Calculated properties

CsCdMnCl5 (cesium cadmium manganese chloride) (C2/c) by r2SCAN+U+rVV10 => energy separation to the next valence band of the same spin 0.01 eV